First-principles data

MgCdTe2 [Cm]
functional: r2SCAN and r2SCAN+rVV10
remark: signs depend on the cell's orientation
Pockels coefficient (r11): 3.97 pm/V
Pockels coefficient (r42): -3.38 pm/V
Pockels coefficient (r23): -3.31 pm/V
Pockels coefficient (r31): -2.20 pm/V
Pockels coefficient (r53): -2.11 pm/V
Pockels coefficient (r21): -1.65 pm/V